Simulation summary

Crystal; Symmetry; Functional; K_0 [GPa]
tetragonal KAu3Tl4; P4/mmm; r2SCAN meta-GGA; 39